DFT results

When strontium zinc oxide (SrZnO$_{2}$) in R$\bar{3}$m (+2% biaxial strain in the (10-10) plane) is calculated with HSE06, the strain normal to the (10-10) plane is -1.923 %.

We ran HSE06 on HgZn4S2Se3 in R3m (-2.4% biaxial strain in the (10-10) plane) and found that its strain normal to the (10-10) plane is 2.198 %.

We ran r2SCAN on ScIn$_{3}$S$_{6}$ in R$\bar{3}$ (-0.5% biaxial strain in the (10-10) plane) and found that its strain normal to the (10-10) plane is 0.487 %.

When HfTi$_{2}$Cr$_{2}$N$_{5}$ in R3m (-1.2% biaxial strain in the (10-10) plane) is calculated with r2SCAN, the strain normal to the (10-10) plane is 0.702 %.

When RbPrSe$_{2}$ in R$\bar{3}$m (+2.4% biaxial strain in the (10-10) plane) is calculated with PBEsol, the strain normal to the (10-10) plane is -1.624 %.

When Ca$_{2}$AuO$_{2}$I in R$\bar{3}$m (+0.75% biaxial strain in the (10-10) plane) is calculated with r2SCAN, the strain normal to the (10-10) plane is -0.582 %.

We ran PBEsol on Ga7P5Sb2 in R3m (+0.75% biaxial strain in the (10-10) plane) and found that its strain normal to the (10-10) plane is -0.594 %.

When Sc$_{3}$S$_{2}$ in R$\bar{3}$m (-1.5% biaxial strain in the (10-10) plane) is calculated with r2SCAN, the strain normal to the (10-10) plane is 1.066 %.

When Hf$_{5}$Ga$_{2}$C$_{3}$ in R$\bar{3}$m (-0.8% biaxial strain in the (10-10) plane) is calculated with r2SCAN, the strain normal to the (10-10) plane is 0.378 %.

When Ga$_{5}$Al$_{2}$P$_{4}$Sb$_{3}$ in R3m (-1.2% biaxial strain in the (10-10) plane) is calculated with r2SCAN, the strain normal to the (10-10) plane is 0.804 %.

When Rb$_{2}$KAg$_{3}$Sb$_{2}$ in R$\bar{3}$m (-2% biaxial strain in the (10-10) plane) is calculated with r2SCAN, the strain normal to the (10-10) plane is 2.605 %.

We ran HSE06 on Cs$_{2}$Rb$_{2}$KCuSb$_{2}$ in R$\bar{3}$m (+1% biaxial strain in the (10-10) plane) and found that its strain normal to the (10-10) plane is -0.809 %.